Calculations on N_O in a-InGaZnO₄ (cooling rate 3 K/ps) (q = -1, nitride configuration, d(N–Zn) = 1.94 Å, d(N–In) = 2.09, 2.18, 2.23 Å) with r²SCAN (remark: a learned potential made the glass) yield a highest harmonic wavenumber of the defect's atoms, with the host held of 640 cm-1 and a Bader charge of that N of -1.52 e.
With r²SCAN, we obtain for O_i defect in amorphous Ga-Zn oxide, cation ratio Ga:Zn = 2:1 (charge -2, as an oxide ion, with O bonded to Ga at 1.85 Å, Ga at 1.90 Å, Zn at 1.98 Å) (remark: a learned potential made the glass) a highest harmonic wavenumber of the defect's atoms, with the host held of 650 cm-1 and a Bader charge of that O of -1.31 e.